Computed values

interfacial diffusion of Sn at the Cu(111)/α-Al2O3(0001) coincidence interface with Al termination, commensurate 13:4 interface supercell, rotated 13.9°, Al2O3 strained -4.2%/-4.2% by r²SCAN (remark: this method missed its lab check; an idealized interface; the cell's two interfaces act on each other across the thin layer) => energy of substitutional Sn relative to the lowest-energy Sn configuration there 0.26 eV